DFT results

Si(100)-(2×1), with one H on each dimer atom, etch step (*O)(*Si)(*SiH)SiF + HF(g) → (*O)(*SiH)SiF2 + *SiH (HF breaking the Si-Si back bond; O inserted in one of its back bonds), 1.18 nm² cell; ωB97M-V//r2SCAN+rVV10 with a CCSD(T) cluster correction (remark: r2SCAN+rVV10 missed its lab check on barriers); energy barrier from the adsorbed state: 1.93 eV; ΔE<sub>TS</sub> (relative to the separated reactants): 1.55 eV; E<sub>b</sub>,rev: 3.09 eV
non-polar orthorhombic (Pbcn) HfO2 with Zr on 50% of the cation sites, with the dopants filling adjacent cation planes in turn, normal to the polar phase's c axis, stress-free, Hf16Zr16O64 cell; r2SCAN+rVV10; effective coordination number of Zr: 5.8; average bond distance of Zr to its bonded neighbors: 2.095 Å; effective coordination number of Hf: 5.8; average bond distance of Hf to its bonded neighbors: 2.082 Å; effective coordination number of O: 2.9; average bond distance of O to its bonded neighbors: 2.088 Å
short-circuited MoN(0001)/AlN(0001)/MoN(0001) capacitor with a wurtzite film and N-terminated electrodes, 8 cation planes thick, NiAs-type MoN strained to fit the film, abrupt single-domain model; TASK on r2SCAN+rVV10 geometries (remark: the same calculation in r2SCAN+rVV10 missed its lab check; an electrode reconstructed; includes any change in the interface's bonding); change in electron Schottky barrier height on polarization reversal (P away from minus toward the electrode): -0.91 eV
amorphous HfO<sub>2</sub>/amorphous InGaZn<sub>4</sub>O<sub>7</sub> heterostructure, Hf atom (bonded to 5 O at 2.00 to 2.29 Å and 1 F at 2.12 Å; bonded to the added F; 0.4 Å into the amorphous HfO2 from the interface) at an O vacancy with added F (charge +1; 0.3 Å into the amorphous InGaZn4O7 from the interface) in a stack; r2SCAN ΔSCF on HSE06 geometries (remark: atoms' shifts narrowly missed their lab check; one small model of the interface; the frozen core made Hf's shifts 21% too large in test molecules); Hf 4f core-level shift with respect to the mean binding energy in the interior of a-HfO<sub>2</sub> without the defect: 0.49 eV
parallel-stacked bilayer BN sliding from the Ab Bc to the Ab Ca configuration, at -2% biaxial strain, sites lettered from the bottom, anions in capitals; DFT (LDA) (remark: not checked against measurements); monolayer C<sub>11</sub>^2D: 338.8 N/m; monolayer C<sub>12</sub>^2D: 98.7 N/m
the reaction CHCHCHCHC* → CHCHCHC* + CH* on Si-terminated C54-TiSi2(111); optB88-vdW//rev-vdW-DF2 (remark: not checked against measurements; the surface itself rearranges); reaction energy for separately adsorbed reactants and products: 0.25 eV
pristine α-Al<sub>2</sub>O<sub>3</sub>(0001), surface Al atom (bonded to 3 O, and to O of the adsorbate; 0.4 Å above the adsorbate-free surface's top heavy atom) beside reacted AlMe2(OiPr) (split into C4H10AlO (on Al and O) and CH3 (on Al)), coverage 0.73 per nm²; PBEsol ΔSCF on r2SCAN+rVV10 geometries (remark: its lab check passed, but had no case like this; other products may be lower); Al 2p3/2 binding energy shift relative to the substrate peak: 0.33 eV
B2 AlRu (Pm-3m), Co on the Al site; DFT-PBEsol (remark: not checked against measurements); triply degenerate eigenvalue of the elastic dipole tensor (> 0 for dilatation of the crystal): -3.1 eV
clean Ru(0001), surface Ru atom (bonded to 9 Ru, and to Cl of the adsorbate; level with the adsorbate-free surface's top heavy atom; one of 6 alike) beside reacted SOCl2 (split into OS (on Ru) and 2 × Cl (on Ru)), coverage 0.99 per nm²; r2SCAN ΔSCF on r2SCAN+rVV10 geometries (remark: other products may be lower); binding energy E<sub>b</sub> of the ruthenium 3d5/2 level with respect to the Fermi energy after calibration to one experimental line: 279.72 eV; Ru 3d5/2 binding energy shift relative to the substrate peak: -0.27 eV; initial-state component of the Ru 3d5/2 binding energy shift with respect to the substrate line: -0.21 eV; final-state (screening) contribution to the Ru 3d5/2 binding energy shift from the substrate line: -0.06 eV
Σ65 (810)[001] symmetric tilt grain boundary in fcc Al; RPBE (remark: not checked against measurements); work of separation, W<sub>sep</sub>: 1.36 J m⁻²
breakdown of SiH<sub>2</sub>(CH<sub>3</sub>)<sub>2</sub> already adsorbed on molybdenum (110) into SiH<sub>2</sub>CH<sub>3</sub>* and CH<sub>3</sub>*; RPBE//rev-vdW-DF2 (remark: not checked against measurements); reaction energy for separately adsorbed reactants and products: -0.47 eV
gaseous C(OH), name: hydroxocarbon; ωB97M-V//ωB97X-D3(BJ); positive-ion energy change on relaxing from the neutral's geometry: -0.58 eV